With optB88-vdW//rev-vdW-DF2, we obtain for the reaction Ti(NH3)Cp2* → TiCp2* + NH3* on N/Ti-terminated TiN(100) (remark: the same calculation in rev-vdW-DF2 missed its lab check; the barrier may be far too high, as the path may not begin at the reactant's lowest pose) an E_TS − E_IS, with the adsorbed reactant as initial state of 0.82 eV.
With RPBE//rev-vdW-DF2, we obtain for the SiH3N(CH3)2* → N(CH3)2* + SiH3* reaction on nickel-terminated δ-Ni2Si(100) (axes b < a < c) (remark: it probably has a faster way to split) an E_TS − E_IS, with the adsorbed reactant as initial state of 1.05 eV and an energy of the activated complex relative to the reactant in the gas phase of -0.09 eV.
With optB88-vdW//rev-vdW-DF2, we obtain for the reaction Ru(chd)(CO)3* → Ru(cyclo[CH2CHCHCHCHCH])(CO)3* + H* on Ru(0001) precovered with 7.5 H per nm² (1.59 nm² cell, chd: 1,3-cyclohexadiene) (remark: the same calculation in rev-vdW-DF2 missed its lab check on clean surfaces' barriers) an E_TS − E_IS, with the adsorbed reactant as initial state of 0.66 eV, an energy of the activated complex relative to the reactant in the gas phase of -2.58 eV and a ΔΔE_TS (covered − clean, each vs. gas phase) of 0.28 eV.
With RPBE//rev-vdW-DF2, we obtain for SiH2N(C(CH3)(NCH(CH3)2))(CH(CH3)2)* decomposition to SiH2* and iPr-amd* on NiSi(111) with Ni/Si termination (iPr-amd: N,N'-diisopropylacetamidinate) an E_TS − E_IS, with the adsorbed reactant as initial state of 0.88 eV.